Q: What does DFT (r2SCAN) give for NdCuSi (P63/mmc) (remark: metallic, and in good metals electrons carry most of the heat)?
A: The carrier thermal conductivity at room temperature according to the Wiedemann–Franz law is 16 W m⁻¹ K⁻¹, the B/G is 1.81, the v_l is 5.05 km s⁻¹, the shear-wave speed c_s is 2.85 km s⁻¹, the average elastic wave velocity v_m is 3.17 km s⁻¹, the θ_Debye is 346 K and the minimum lattice thermal conductivity is 0.80 W m⁻¹ K⁻¹.

Q: What does DFT (r2SCAN) give for In3GeO6 (Cmc21) (remark: metallic, and in good metals electrons carry most of the heat)?
A: The carrier thermal conductivity at room temperature according to the Wiedemann–Franz law is 23 W m⁻¹ K⁻¹, the B/G is 3.14, the v_l is 5.57 km s⁻¹, the shear-wave speed c_s is 2.63 km s⁻¹, the average elastic wave velocity v_m is 2.96 km s⁻¹, the θ_Debye is 376 K and the minimum lattice thermal conductivity is 1.1 W m⁻¹ K⁻¹.

Q: What does DFT (r2SCAN) give for Zr2RuZn (P4/mmm) (remark: metallic, and in good metals electrons carry most of the heat)?
A: The carrier thermal conductivity at room temperature according to the Wiedemann–Franz law is 27 W m⁻¹ K⁻¹, the B/G is 2.32, the v_l is 5.33 km s⁻¹, the shear-wave speed c_s is 2.79 km s⁻¹, the average elastic wave velocity v_m is 3.12 km s⁻¹, the θ_Debye is 355 K and the minimum lattice thermal conductivity is 0.89 W m⁻¹ K⁻¹.

Q: What does DFT (r2SCAN) give for Ti6O (P-31m) (remark: metallic, and in good metals electrons carry most of the heat)?
A: The carrier thermal conductivity at room temperature according to the Wiedemann–Franz law is 11 W m⁻¹ K⁻¹, the B/G is 2.05, the v_l is 7.04 km s⁻¹, the shear-wave speed c_s is 3.83 km s⁻¹, the average elastic wave velocity v_m is 4.27 km s⁻¹, the θ_Debye is 513 K and the minimum lattice thermal conductivity is 1.3 W m⁻¹ K⁻¹.